Calculated properties

r2SCAN+rVV10 predicts that Zr2C (dizirconium carbide) (space group R-3m, rhombohedral) has a total magnetic moment per atom of 0.00 Bohr magnetons per atom. DFT-r2SCAN predicts that AcB3O6 (space group C2/c) has a shear modulus μ of 56 GPa and a Young's modulus of 146 GPa. DFT-r2SCAN predicts that Sr2LaTaO6 (space group Pc, monoclinic) has an εs of 28.0. As measured, Sr(La0.5Ta0.5)O3 (alloy, P21/c) has a static permittivity of 27.1 (ceramic, at 8.4 GHz). DFT-r2SCAN gives the (10-10) facet of niobium gallium carbide MAX phase (remark: on (10−10), O next to Nb, H to Ga and Nb) a r2SCAN H2O* dissociation barrier of 0.48 eV, a dissociative chemisorption energy of H2O with fragments on neighbouring sites at the r²SCAN level of -1.65 eV and an ETS(H2O dissociation, r²SCAN) of -0.31 eV.